Task: estimate the r2SCAN+rVV10//rev-vdW-DF2 result for the reaction Ni(EtCp)2(g) + 14 NH3(g) → Ni(s) + 14 HCN(g) + 23 H2(g) (remark: this method missed its lab check, putting depositions too far uphill).
Answer: ΔE_elec of reaction 33.57 eV, ΔG_rxn (200 °C, each gas at 1 bar) 14.29 eV, ΔG_rxn (300 °C, each gas at 1 bar) 11.38 eV and ΔG_rxn (400 °C, each gas at 1 bar) 8.41 eV

Task: estimate the RPBE//rev-vdW-DF2 result for the reaction W((CH3)3CN)2(N(CH3)2)2(g) + 5 chd(g) → W(s) + 5 cyclo[CH2CH2CH2CH2CHCH](g) + 2 CH3C(CH2)CH3(g) + 4 HCN(g) (chd: 1,3-cyclohexadiene) (remark: this method missed its lab check, putting depositions too far uphill).
Answer: ΔE_elec of reaction 1.36 eV, ΔG_rxn (200 °C, each gas at 1 bar) -2.52 eV, ΔG_rxn (300 °C, each gas at 1 bar) -3.26 eV and ΔG_rxn (400 °C, each gas at 1 bar) -3.99 eV

Task: estimate the r2SCAN+rVV10//rev-vdW-DF2 result for the reaction Rh(hfac)(CO)2(g) + 10/3 O3(g) + 5/2 H2(g) → Rh(s) + 7 CO2(g) + 6 HF(g) (hfac: hexafluoroacetylacetonate) (remark: this method missed its lab check, putting depositions too far uphill).
Answer: ΔE_elec of reaction -30.00 eV, ΔG_rxn (200 °C, each gas at 1 bar) -33.91 eV, ΔG_rxn (300 °C, each gas at 1 bar) -34.79 eV and ΔG_rxn (400 °C, each gas at 1 bar) -35.66 eV

Task: estimate the rev-vdW-DF2 result for the reaction of gaseous TiI₄ with 4 SiH₃Cl(g) to give solid TiSi₂, 2 SiCl₂(g), 6 H₂(g) and 2 I2(g) (remark: this method missed its lab check, putting depositions too far uphill).
Answer: ΔE_elec of reaction 5.07 eV, ΔG_rxn (200 °C, each gas at 1 bar) 2.06 eV, ΔG_rxn (300 °C, each gas at 1 bar) 1.50 eV and ΔG_rxn (400 °C, each gas at 1 bar) 0.94 eV